Computed values

Within r2SCAN on HSE06 geometries, a defect pair of substitutional magnesium on the aluminum site and substitutional nitrogen on the oxygen site in corundum (Al2O3) (charge 0, spin 1, about C1 symmetry, nucleus: O with 3 Al at 1.83 to 1.94 Å and 1 Mg at 2.07 Å, 2.7 Å from the atom with the most spin) (remark: in a test radical the isotropic part was over 25% off the all-electron value) is found to have an isotropic ¹⁷O hyperfine constant A_iso of -7.15 MHz and an anisotropic ¹⁷O hyperfine coupling constant b (A∥ = a + 2b) of -5.67 MHz.
A defect pair of substitutional scandium on the hafnium site and substitutional scandium on the hafnium site in monoclinic HfO2 (charge -1, spin 1/2, about C1 symmetry, nucleus: O with 2 Hf at 2.02 to 2.11 Å and 1 Sc at 2.06 Å, 2.77 Å from the atom with the most spin) was studied in PBEsol on HSE06 geometries (remark: this charge is never the stable one), where its isotropic ¹⁷O hyperfine constant A_iso equals -5.16 MHz, its anisotropic ¹⁷O hyperfine coupling constant b (A∥ = a + 2b) equals -9.33 MHz, its ¹⁷O quadrupole coupling constant equals 0.91 MHz and its net unpaired spin inside the atomic Voronoi polyhedron equals 0.060 electrons.
A defect pair of substitutional carbon on the oxygen site and substitutional hafnium on the zirconium site in monoclinic O2Zr (charge +3, spin 1/2, on the O site with 3 Zr at a mean 2.09 Å, about C1 symmetry, nucleus: O with 4 Zr at 2.10 to 2.32 Å, 4.22 Å from the atom with the most spin) was studied in r2SCAN on HSE06 geometries (remark: in a test radical the isotropic part was over 25% off the all-electron value), where its isotropic ¹⁷O hyperfine constant A_iso equals -7.93 MHz and its anisotropic ¹⁷O hyperfine coupling constant b (A∥ = a + 2b) equals -2.36 MHz.